Computed values

We ran TM on the As_Se defect in ordered SnSe0.25Te0.75 in P2/c, #13 (1 out of 4) (remark: doubtful: it includes the strain energy of another functional's geometry) and found that its substitution energy is 0.73 eV.
We ran HISS on the (10-11) surface plane of Fe1 Ni6 in R-3, #148 (film thickness 12.3 Å) and found that its calculated band gap is 0.00 eV.
We ran HISS on the S_Te defect in ordered CdSe0.75Te0.25 in Amm2, #38 (1 out of 4) and found that its calculated widest gap near the Fermi level is 1.640 eV and its calculated gap between filled and empty levels is 1.640 eV.
We ran r2SCAN+D4 on a sheet of Ga2 Te5 in C2/m, #12 (1L) and found that its electron affinity is 4.00 eV.
When the (10-10) surface plane of Cu1 In1 Lu1 in P-62m, #189 (film thickness 6.3 Å) is calculated with AM05, the calculated band gap is 0.00 eV.
We ran DFT-HSE06 on the Br_Cl defect in Cl6 Fr2 Na1 Tl1 in Fm-3m, #225 (dopant: Br, 4.17%) and found that its calculated widest gap near the Fermi level is 3.000 eV and its calculated gap between filled and empty levels is 3.000 eV.
We ran BEEF-vdW on the Mn_Zn defect in kesterite Cu2ZnGeTe4 (1 out of 4) (remark: doubtful: the moment doesn't fit the electron count, so bands are partly filled on this k-mesh) and found that its net spin moment of the cell is 4.883 μB and its largest spin moment on one atom is 4.105 μB.
We ran DFT-r2SCAN on the (010) surface of Cu2I3 in Cc (12.3 Å film) and found that its mean distance to the nearest neighbour is 2.527 Å, its distance between the film's outermost nuclei is 10.66 Å and its shortest distance between two atoms is 2.470 Å.
We ran PBEsol+DMFT on MnGe4Se5 in I4 and found that its largest lasting moment of a d shell in the paramagnet is 4.760 μB and its largest instantaneous moment of a d shell is 4.787 μB.
We ran DFT-r2SCAN on the neutral Sn_Se defect (site 1 of 3) in Cd4 Se5 Sn1 in C2/m, #12 (cell size N_atoms = 30) and found that its density of states within about 0.4 eV of the Fermi level is 0.161 states/eV per atom.
When N1 Y3 Zn1 in Cmcm, #63 is calculated with DFT-HSE06 (remark: doubtful: it includes the strain energy of another functional's geometry), the formation energy is -0.85 eV/atom.
We ran HSEsol on the neutral V_Co defect in Au1 Co1 Na2 O4 in Amm2, #38 (cell size N_atoms = 32) (remark: not the ground state) and found that its calculated gap between filled and empty levels is 0.660 eV, its net spin moment of the cell is 7 μB and its largest spin moment on one atom is 2.250 μB.